Simulation summary

O_i in a-InGaZnO<sub>4</sub> (quench rate 270 K/ps), at a site where it rests at charge 0 as a peroxide ion, with O bonded to Ga at 1.84 Å, Zn at 2.01 Å, and O bonded to In at 2.13 Å; r2SCAN meta-GGA (remark: a learned potential made the glass; not checked against measurements, and a related check on crystals missed; a single hole may be bound too weakly; one site in one model; a lower form of another sort isn't counted; the holes would rather be in the valence band); double acceptor level (−/2−) below E<sub>c</sub>: 1.27 eV; double acceptor level (−/2−) above E<sub>v</sub>: -0.03 eV
hydrogen interstitial defect in amorphous In-Al-Zn oxide of metal composition In:Al:Zn = 3:1:2, 154-atom cell, configuration 5; r2SCAN meta-GGA (remark: a learned potential made the glass; not checked against measurements; the RPA puts such levels lower in energy); E<sub>c</sub> − E(+1/-1) between the ground-state sites of the two charge states (q = -1: hydride only): -1.09 eV
self-trapped holes (a peroxide at charge +2) in amorphous In-Ga-Zn oxide (In:Ga:Zn = 1:1:2), on atoms within a few Å of an O site at the top of the valence band, originally bonded to Zn at 1.95 Å, Zn at 2.02 Å, In at 2.12 Å, In at 2.35 Å; r2SCAN meta-GGA (remark: a learned potential made the glass; not checked against measurements, and a related check on crystals missed; one site in one model); transition level (2+/0) below E<sub>c</sub>: 1.43 eV; transition level (2+/0) above E<sub>v</sub>: 0.02 eV
oxygen interstitial defect in a-Ga-Zn-O, Ga/Zn = 1/2, site stable as a peroxide at charge 0, O coordinated by Ga (1.94 Å) and Ga (1.94 Å), its partner O by Zn (2.05 Å) and Zn (2.06 Å); r2SCAN meta-GGA (remark: a learned potential made the glass; not checked against measurements, and a related check on crystals missed; the RPA puts such levels lower in energy; one site in one model; a lower form exists; includes a lasting rearrangement of the glass); transition level (0/2−) below E<sub>c</sub>: 1.33 eV
oxygen interstitial defect in a-Ga-Zn-O, Ga/Zn = 5/1, site whose relaxed geometry at charge 0 is a peroxide anion, cation neighbors Ga at 1.92 and 2.02 Å for one O, Zn at 1.99 Å and Ga at 2.05 Å for its partner; HSE06 hybrid DFT (remark: a learned potential made the glass; not checked against measurements, and a related check on crystals missed; a single hole may be bound too weakly; one site in one model); acceptor level (0/−) below E<sub>c</sub>: 1.81 eV; double acceptor level (−/2−) below E<sub>c</sub>: 2.00 eV; acceptor ionization energy (0/−): 1.58 eV; double acceptor level (−/2−) above E<sub>v</sub>: 1.40 eV
hydrogen interstitial defect in a-In-Hf-O, In/Hf = 5/1, averaged over sites; DD-PBE0 (remark: a learned potential made the glass; not checked against measurements); E<sub>CBM</sub> − ε(+1/-1) (hydride only for q = -1): -0.60 eV
oxygen interstitial in a-In<sub>2</sub>O<sub>3</sub>, at a site where it relaxes in charge state 0 to a peroxide ion, with O–In bonds of 2.17, 2.46 and 2.46 Å on one O and 2.12 and 2.22 Å on the other; HISS (remark: a learned potential made the glass; not checked against measurements, and a related check on crystals missed; a single hole may be bound too weakly; one site in one model; may include the glass's own relaxation; includes a lasting rearrangement of the glass); acceptor level (0/−) below E<sub>c</sub>: 0.90 eV; acceptor ionization energy (0/−): 2.02 eV
substitutional fluorine impurity (F_O) in an amorphous oxide of Ga and Zn in the atomic ratio 2:1, site: O, original bonds: O–Ga 1.84 Å, O–Ga 1.88 Å, O–Zn 1.96 Å; DD-PBE0 (remark: a learned potential made the glass; not checked against measurements; one site in one model; one of its charges may have a lower form; includes a lasting rearrangement of the glass); transition level (+/−) below E<sub>c</sub>: 0.04 eV